Simulation summary

- wurtz-stannite Ag$_2$CdS$_4$Sn: r2SCAN 1D RMS atomic displacement (Sn, 0 K) 4.1 pm, 1D RMS atomic displacement (Sn, 300 K) 11.7 pm
- AcN$_6$TmW$_2$ (space group C2/c): r2SCAN 1D RMS atomic displacement (N, 0 K) 5.6 pm, 1D RMS atomic displacement (N, 300 K) 8.3 pm, 1D RMS atomic displacement (Tm, 0 K) 3.0 pm, 1D RMS atomic displacement (Tm, 300 K) 6.8 pm, 1D RMS atomic displacement (W, 0 K) 2.7 pm, 1D RMS atomic displacement (W, 300 K) 5.9 pm
- delta-strontium metasilicate: r2SCAN 1D RMS atomic displacement (O, 0 K) 5.8 pm, 1D RMS atomic displacement (O, 300 K) 9.9 pm, 1D RMS atomic displacement (Si, 0 K) 4.3 pm, 1D RMS atomic displacement (Si, 300 K) 8.0 pm, 1D RMS atomic displacement (Sr, 0 K) 4.2 pm, 1D RMS atomic displacement (Sr, 300 K) 9.4 pm
- ordered Mg$_{0.25}$Zn$_{0.75}$Se (space group P-43m): r2SCAN 1D RMS atomic displacement (Mg, 0 K) 5.9 pm, 1D RMS atomic displacement (Mg, 300 K) 11.3 pm, 1D RMS atomic displacement (Zn, 0 K) 4.9 pm, 1D RMS atomic displacement (Zn, 300 K) 11.4 pm, 1D RMS atomic displacement (Se, 0 K) 4.3 pm, 1D RMS atomic displacement (Se, 300 K) 9.9 pm
- luzonite-type In$_{0.25}$Ga$_{0.75}$As: r2SCAN 1D RMS atomic displacement (Ga, 0 K) 4.4 pm, 1D RMS atomic displacement (Ga, 300 K) 9.5 pm, 1D RMS atomic displacement (As, 0 K) 4.1 pm, 1D RMS atomic displacement (As, 300 K) 8.8 pm, 1D RMS atomic displacement (In, 0 K) 4.0 pm, 1D RMS atomic displacement (In, 300 K) 9.9 pm
- ordered MgSn$_{0.5}$Si$_{0.5}$P$_2$ (space group I-4): r2SCAN 1D RMS atomic displacement (Sn, 0 K) 3.8 pm, 1D RMS atomic displacement (Sn, 300 K) 9.0 pm
- tarbuttite (zinc hydroxyphosphate): r2SCAN 1D RMS atomic displacement (Zn, 0 K) 4.5 pm, 1D RMS atomic displacement (Zn, 300 K) 9.6 pm
- AuBaFSe (space group Cmme): r2SCAN 1D RMS atomic displacement (Au, 0 K) 4.2 pm, 1D RMS atomic displacement (Au, 300 K) 13.9 pm
- BaTe$_2$ (barium ditelluride) (space group I4/mcm): r2SCAN 1D RMS atomic displacement (Te, 0 K) 4.4 pm, 1D RMS atomic displacement (Te, 300 K) 12.8 pm, 1D RMS atomic displacement (Ba, 0 K) 4.2 pm, 1D RMS atomic displacement (Ba, 300 K) 11.8 pm
- ordered AgInTe$_{0.5}$Se$_{1.5}$ (space group C2): r2SCAN 1D RMS atomic displacement (Se, 0 K) 4.8 pm, 1D RMS atomic displacement (Se, 300 K) 14.2 pm, 1D RMS atomic displacement (Ag, 0 K) 5.7 pm, 1D RMS atomic displacement (Ag, 300 K) 20.3 pm, 1D RMS atomic displacement (In, 0 K) 4.4 pm, 1D RMS atomic displacement (In, 300 K) 13.6 pm
- CuGaMg$_2$Se$_4$ (space group I-42m): r2SCAN 1D RMS atomic displacement (Mg, 0 K) 6.0 pm, 1D RMS atomic displacement (Mg, 300 K) 11.7 pm, 1D RMS atomic displacement (Cu, 0 K) 5.6 pm, 1D RMS atomic displacement (Cu, 300 K) 14.1 pm, 1D RMS atomic displacement (Ga, 0 K) 4.4 pm, 1D RMS atomic displacement (Ga, 300 K) 10.4 pm
- thortveitite-type indium disilicate: r2SCAN 1D RMS atomic displacement (O, 0 K) 5.6 pm, 1D RMS atomic displacement (O, 300 K) 8.6 pm, 1D RMS atomic displacement (Si, 0 K) 3.9 pm, 1D RMS atomic displacement (Si, 300 K) 6.1 pm, 1D RMS atomic displacement (In, 0 K) 3.3 pm, 1D RMS atomic displacement (In, 300 K) 6.5 pm
- NdS$_6$Tm$_3$ (space group P2$_1$/m): r2SCAN 1D RMS atomic displacement (S, 0 K) 5.0 pm, 1D RMS atomic displacement (S, 300 K) 8.7 pm, 1D RMS atomic displacement (Nd, 0 K) 3.5 pm, 1D RMS atomic displacement (Nd, 300 K) 8.2 pm, 1D RMS atomic displacement (Tm, 0 K) 3.4 pm, 1D RMS atomic displacement (Tm, 300 K) 8.6 pm
- ordered Ge$_{0.5}$Si$_{0.5}$O$_2$ (space group P3$_1$21): r2SCAN 1D RMS atomic displacement (O, 0 K) 6.0 pm, 1D RMS atomic displacement (O, 300 K) 10.3 pm, 1D RMS atomic displacement (Si, 0 K) 4.2 pm, 1D RMS atomic displacement (Si, 300 K) 7.5 pm, 1D RMS atomic displacement (Ge, 0 K) 3.7 pm, 1D RMS atomic displacement (Ge, 300 K) 7.5 pm
- ordered Ga$_{0.5}$Al$_{0.5}$N (space group P3m1): r2SCAN 1D RMS atomic displacement (N, 0 K) 4.8 pm, 1D RMS atomic displacement (N, 300 K) 6.0 pm, 1D RMS atomic displacement (Al, 0 K) 4.2 pm, 1D RMS atomic displacement (Al, 300 K) 5.7 pm, 1D RMS atomic displacement (Ga, 0 K) 3.5 pm, 1D RMS atomic displacement (Ga, 300 K) 5.7 pm
- LiNbO$_6$Sr$_3$ (space group R-3c): r2SCAN 1D RMS atomic displacement (Li, 0 K) 11.9 pm, 1D RMS atomic displacement (Li, 300 K) 22.5 pm, 1D RMS atomic displacement (O, 0 K) 6.4 pm, 1D RMS atomic displacement (O, 300 K) 10.5 pm, 1D RMS atomic displacement (Sr, 0 K) 3.9 pm, 1D RMS atomic displacement (Sr, 300 K) 8.0 pm
- Al$_2$Fe$_3$Si$_3$ (space group P-1): r2SCAN 1D RMS atomic displacement (Al, 0 K) 4.9 pm, 1D RMS atomic displacement (Al, 300 K) 7.3 pm, 1D RMS atomic displacement (Si, 0 K) 4.5 pm, 1D RMS atomic displacement (Si, 300 K) 6.3 pm, 1D RMS atomic displacement (Fe, 0 K) 3.5 pm, 1D RMS atomic displacement (Fe, 300 K) 5.2 pm
- Be2SnSiP4 (space group I-4): r2SCAN 1D RMS atomic displacement (Sn, 0 K) 3.6 pm, 1D RMS atomic displacement (Sn, 300 K) 7.6 pm
- KNdO$_3$Pd (space group C2/m): r2SCAN 1D RMS atomic displacement (Nd, 0 K) 3.3 pm, 1D RMS atomic displacement (Nd, 300 K) 7.6 pm
- tetragonal yttrium oxyfluoride (space group P4/nmm): r2SCAN 1D RMS atomic displacement (O, 0 K) 5.2 pm, 1D RMS atomic displacement (O, 300 K) 7.3 pm, 1D RMS atomic displacement (F, 0 K) 6.4 pm, 1D RMS atomic displacement (F, 300 K) 10.3 pm, 1D RMS atomic displacement (Y, 0 K) 3.4 pm, 1D RMS atomic displacement (Y, 300 K) 6.4 pm